DFT results

one Mo atom on free-standing pristine monolayer 1H-WSe₂, at 2% biaxial tension was studied in r2SCAN+rVV10 (remark: not checked against measurements; the top is a crossing of two electronic states; a trap on the path costs more to leave; assumes that the spin changes freely), where its barrier to pass through the sheet from where it lands equals 0.80 eV.
Within r2SCAN+rVV10, one Ru atom on free-standing monolayer 1T-HfS2 with one S vacancy in the upper face (remark: not checked against measurements; assumes that the spin changes freely) is found to have a barrier to pass through the sheet from where it lands (from above) of 1.57 eV and a barrier to pass through the sheet from where it lands (from below) of 2.00 eV.
Within rev-vdW-DF2 on r2SCAN+rVV10 geometries, one Fe atom on free-standing monolayer 1H-MoS2 with two neighbouring S vacancies in the upper face (remark: not checked against measurements; assumes that the spin changes freely) is found to have a barrier to pass through the sheet from where it lands (from above) of 2.44 eV and a barrier to pass through the sheet from where it lands (from below) of 0.92 eV.
one Pd atom on free-standing single-layer 1T-PtSe₂ with one Pt atom removed was studied in rev-vdW-DF2 on r2SCAN+rVV10 geometries (remark: not checked against measurements; may not be converged; a trap on the path costs more to leave; the highest hop lies on one face, not in the crossing), where its barrier to pass through the sheet from where it lands (from above) equals 0.20 eV and its barrier to pass through the sheet from where it lands (from below) equals 1.82 eV.
lone palladium adatom on suspended monolayer 1H-MoTe₂ with one oxygen dopant replacing an Te atom of the upper face was studied in RPBE on r2SCAN+rVV10 geometries (remark: not checked against measurements), where its barrier to pass through the sheet from where it lands (from above) equals 1.49 eV and its barrier to pass through the sheet from where it lands (from below) equals 1.74 eV.
Within rev-vdW-DF2 on r2SCAN+rVV10 geometries, one Ga atom on free-standing monolayer 1T-HfS2 with two S vacancies, one in each face and as close as they can be (remark: not checked against measurements; may not be converged; assumes that the spin changes freely) is found to have a barrier to pass through the sheet from where it lands of 0.60 eV.
Within HSE06+rVV10 on r2SCAN+rVV10 geometries, one K atom on a free-standing 1H-WS₂ sheet with a WS3 vacancy complex cut from the top side, three S neighbours of the missing W being absent (remark: not checked against measurements) is found to have a barrier to pass through the sheet from where it lands (from above) of 3.34 eV and a barrier to pass through the sheet from where it lands (from below) of 3.32 eV.
Within RPBE on r2SCAN+rVV10 geometries, a lone Cu atom on free-standing graphene with a N–O alternately co-doped double vacancy (4 rim atoms substituted) (remark: not checked against measurements; leaving the opening costs more) is found to have a barrier to pass through the sheet from where it lands of 0.06 eV.